We ran GGA-PBEsol on the (11-20) Al2W3TiC2 surface [No. 156] (film 7.5 angstroms in thickness) and found that its E_vac − EF is 4.1 eV. We ran SevenNet-l3i5+D3(BJ) (machine-learned potential) on a neutral Cd vacancy in CdZn3O4 [P3m1] (32-atom cell, from the pure elements) and found that its formation energy is 4.3 eV.